Calculated properties

m-zirconium(IV) oxide, vacancy–gallium defect pair (V_O–Ga_Zr), charge -2, spin 1/2, on the O site with 3 Zr at a mean 2.09 Å, about C1 symmetry, nucleus: Ga with 2 O at 1.93 to 2.14 Å, part of the defect, 2.99 Å from the atom with the most spin; PBEsol on HSE06 geometries (remark: the isotropic part lacks core polarization); isotropic ⁶⁹Ga hyperfine coupling a -88.0 MHz; axial ⁶⁹Ga hyperfine coupling b (A∥ = a + 2b) 12.0 MHz
Si diffusion along the Σ19 (331)[1-10] symmetric tilt grain boundary in fcc Al; DFT-PBEsol (remark: the same calculation in r2SCAN missed its lab check); segregation energy from its most stable site in bulk Al (negative if bound) -0.25 eV
substitutional nitrogen (N_O) near the interface in an amorphous Al2O3-on-InGaZn4O7 stack, both layers amorphous, 5.2 Å into the amorphous Al2O3 from interface 1, at a site bonded to 3 Al; HISS (remark: one site in one model; shallow levels aren't counted); stable charge with the Fermi level at the VBM of amorphous InGaZn4O7 1 e; stable charge with the Fermi level at the CBM of amorphous InGaZn4O7 -1 e
the reaction SiH2Cl2* → SiHCl2* + H* on Si-terminated TaSi2(10-12) precovered with 7.9 Br per nm², 1.53 nm² cell; harmonic transition-state theory on r2SCAN+rVV10//rev-vdW-DF2 (remark: the same calculation in rev-vdW-DF2 missed its lab check on clean surfaces' barriers; the surface itself rearranges; the layer rearranges into a higher form than its reference, and a lower one may exist; the layer has a lower arrangement that the search missed; may include a further rebuilding of the surface; the barrier may be far too high, as the top wasn't joined to the reactant; no saddle, as the path falls straight to the products); log10 of the backward rate constant in s⁻¹ (300 °C, per site at unit coverages) 2.2
amorphous In-Ga-Zn-O (In:Ga:Zn = 1:3:6), O atom (bonded to 1 Ga and 3 Zn; 3.67 Å from the defect) at an O vacancy (charge +2; the missing O was bonded to 1 In and 3 Zn; nearest metals Zn at 2.2 Å, Zn at 2.2 Å, Zn at 2.3 Å, In at 2.4 Å and Zn at 3.0 Å); DFT-r2SCAN (remark: such values missed their lab check; a learned potential made the glass; includes a lasting rearrangement of the glass); quadrupole coupling C_Q of ¹⁷O -1.87 MHz; field-gradient asymmetry η 0.29
clean In0.5Ga0.5As(110) slab, O atom (bonded to C, and to Ga of the surface) of intact adsorbed HCOOH, coverage 0.69 per nm²; r2SCAN on r2SCAN+rVV10 geometries (remark: the alloy is an ordered stand-in); Bader charge of O (ground state) -1.24 e
carbon at an interstitial site near the interface of nitrided SiO2 with the polar basal faces of 4H-SiC, 0.6 Å into the amorphous SiO2 from interface 2, the C face, (000-1), of 4H-SiC against nitrided SiO2, bonded to 1 C + 3 Si at charge +2, bonded to 1 C + 2 Si at charge -4; HISS (remark: one site in one model; one charge is only metastable; includes a wider rearrangement of the stack; its rebonding leaves an atom further out short of a bond; the defect moves or rebonds away from this site; the same calculation in HSE06 missed its lab check); transition level above valence band of 4H-SiC (-1/-2) 4.16 eV
argutite (germanium(IV) oxide), nitrogen–fluorine defect pair (N_O–F_O), charge +1, spin 1/2, about C2v symmetry, nucleus: O with 3 Ge at 1.89 to 1.90 Å, 2.65 Å from the atom with the most spin, mean of 4 alike; PBEsol on HSE06 geometries; isotropic ¹⁷O hyperfine coupling a -4.79 MHz; axial ¹⁷O hyperfine coupling b (A∥ = a + 2b) -5.32 MHz; quadrupole coupling eQVzz/h of ¹⁷O 7.53 MHz; net spin on the atom (in its Voronoi cell) 0.030 electrons
elemental silicon-I, manganese–gold defect pair (Mn_i–Au_Si), charge -1, spin 5/2, about C3v symmetry, nucleus: Si with 3 Si at 2.32 Å and 1 Au at 2.33 Å, 4.84 Å from the atom with the most spin; r2SCAN on HSE06 geometries (remark: sensitive to the k-mesh; the isotropic part lacks core polarization); isotropic ²⁹Si hyperfine coupling a 4.07 MHz; axial ²⁹Si hyperfine coupling b (A∥ = a + 2b) 0.03 MHz
Ir in Fm-3m, solute Cu on the (111) surface, unreconstructed, with the B step (close-packed, with a triangular microfacet), on the vicinal (332) surface with terraces 12.5 Å wide, one Cu per 8.1 Å of step, with Cu in place of a top-layer Ir atom in the terrace's middle; DFT-PBEsol; height above the unrelaxed terrace 0.01 Å; shortest Cu-Ir distance 2.69 Å
gas-phase dissociative ionization e⁻ + VCl3(OSiMe3) → VCl3 + OSiMe3⁺ (rearranged) + 2 e⁻; r2SCAN-D4//ωB97X-D3(BJ) (remark: not checked against measurements); thermochemical threshold energy at 0 K 10.37 eV
single W adatom on Cu(111) with Ir in a quarter of its top layer; r2SCAN+rVV10 (remark: this method missed its lab check on metal adatoms; the added element's arrangement is assumed; one such structure, met by chance); adsorption energy from the free atom, once it has entered or rearranged the surface -6.790 eV
CH2NH adsorbed on Al-terminated D023-ZrAl3(110); rev-vdW-DF2 (remark: this method missed its lab check on binding energies); harmonic free energy of adsorption at 10 Pa (200 °C) -0.47 eV; harmonic free energy of adsorption at 10 Pa (300 °C) -0.19 eV; harmonic free energy of adsorption at 10 Pa (400 °C) 0.07 eV
Cl/Au(100) with 17.8 Cl atoms nm⁻² adsorbed on the originally clean surface, reaction 1/2 Cl2(g) → Cl(surface), 1.34 nm² cell; r2SCAN+rVV10 (remark: this method missed its lab check; a lower structure may exist; a rebuilt layer, which a real surface needn't reach); mean reaction energy (from zero up to this coverage) -0.82 eV; mean reaction energy (from 11.9 per nm² up to this coverage) -0.44 eV
additional H atom in a-Ta50C25N25, mean over cells; DFT-r2SCAN (remark: not checked against measurements; the chain of hops may not join up in DFT; a cell of the glass isn't fully settled; the settled glass's own saddles weren't calculated, which makes the barrier unsure; a learned potential made the glass); zero-point correction to the activation energy of permeation (from H2 gas) 0.09 eV; zero-point correction to the activation energy of diffusion 0.02 eV
the gas-phase dissociative ionization e⁻ + CoCp(CO)(py) → CoCp(CO) + pyridine⁺ + 2 e⁻, py: pyridine; r2SCAN-D4//ωB97X-D3(BJ) (remark: not checked against measurements; a ground state's spin is unsure); thermochemical threshold energy at 0 K 9.48 eV
interstitial La in amorphous TiSi, relaxed from the largest voids, mean over sites; DFT-r2SCAN (remark: a learned potential made the glass); Bader charge of La (at rest) 1.02 e; Bader volume of La (at rest) 20.5 Å³; magnetic moment of La (at rest) 0 μB; distance from La to its nearest atom (at rest) 2.79 Å
corundum (aluminum(III) oxide), silicon–nitrogen defect pair (Si_Al–N_O), charge +1, spin 1/2, about C1 symmetry, nucleus: O with 1 Si at 1.77 Å and 3 Al at 1.91 to 2.09 Å, 2.7 Å from the atom with the most spin; DD-PBE0 on HSE06 geometries; isotropic ¹⁷O hyperfine coupling a -4.26 MHz; axial ¹⁷O hyperfine coupling b (A∥ = a + 2b) -3.01 MHz; quadrupole coupling eQVzz/h of ¹⁷O -3.89 MHz; net spin on the atom (in its Voronoi cell) 0.015 electrons
interstitial H in amorphous In-Hf-O with an In/Hf atomic ratio of 5/1, 155-atom sample no. 2; DD-PBE0 (remark: a learned potential made the glass; the activation energy is too high, to judge by measurements on In-Ga-Zn oxides); long-range migration barrier from the deepest site (charge +1) 1.25 eV
A-type lanthanum sesquioxide, zirconium–fluorine defect pair (Zr_La–F_O), charge -1, spin 1/2, on the O site with 6 La at a mean 2.73 Å, about C1 symmetry, nucleus: O with 4 La at 2.31 to 2.38 Å, 2.38 Å from the atom with the most spin; DFT-HSE06 (remark: the cell is far too small for this state); principal ¹⁷O hyperfine value (smallest in size) 1.48 MHz; principal ¹⁷O hyperfine value (middle in size) 1.61 MHz; principal ¹⁷O hyperfine value (largest in size) -9.72 MHz; core-polarization part of the isotropic ¹⁷O hyperfine coupling 2.65 MHz
cuprite (red copper oxide), zinc–sodium defect pair (Zn_Cu–Na_Cu), in its lowest form at each charge; HSEsol (remark: not checked against measurements); lowest principal value of the elastic dipole (positive if it expands the crystal) (charge +1, Fermi level at the valence band top) 7.0 eV; middle principal value of the elastic dipole (positive if it expands the crystal) (charge +1, Fermi level at the valence band top) 8.0 eV; highest principal value of the elastic dipole (positive if it expands the crystal) (charge +1, Fermi level at the valence band top) 9.5 eV
the gas-phase ligand exchange RhCl3 + SiH2Cl2 → RhHCl2 + SiHCl3; PW6B95-D3(BJ)//ωB97X-D3(BJ) (remark: not checked against measurements; DFT didn't confirm the whole path; a ground state's spin is unsure; part of the path wasn't followed, so the barrier may be higher); transition-state enthalpy at 298 K (relative to the separated reactants, triplet path) -40.7 kJ/mol
amorphous In-Ga-Zn-O (In:Ga:Zn = 1:3:2), Zn atom (bonded to 4 O; 2.63 Å from the defect) at an O vacancy holding two H (charge 0; as two H on metals; the missing O was bonded to 1 Ga and 3 Zn; nearest metals Zn at 1.7 Å, Zn at 2.0 Å, Ga at 2.3 Å, Zn at 2.9 Å and Ga at 3.2 Å); LAK on r2SCAN geometries (remark: such values missed their lab check; a learned potential made the glass); quadrupole coupling C_Q of ⁶⁷Zn 23.9 MHz
the aqueous cleavage of the Si-N bond of Si(NH2)(OH)2-N(SiH3)2 (a cluster model of silicon nitride) by F⁻ with NH4⁺, 3 further explicit waters, etchant at 1 mol/L, its parts already together, associative path; r2SCAN-D4/SMD//B3LYP-D4 (remark: this method missed its lab check; ωB97M-V's Si-N barriers are far below those from measured etch rates); Gibbs energy barrier at 25 °C (largest rise from the reactants or any minimum reached first) 43.8 kJ/mol; log10 of the Eyring rate per bond in s⁻¹ (25 °C, 1 mol/L of preassociated etchant) 5.1